Computed values

1. a-SiO₂ with an OH site density of 4.1 sites/nm², butylsilane adsorbed, at a gas pressure of 10 Pa, in a 1.45 nm² simulation cell: transition-state theory on rev-vdW-DF2//r2SCAN+rVV10 (remark: not checked against measurements; one patch of a glass that a learned potential made; the slab has a lower form) log10 of the equilibrium fractional coverage by the intact molecule, ignoring reactions (250 °C) -7.5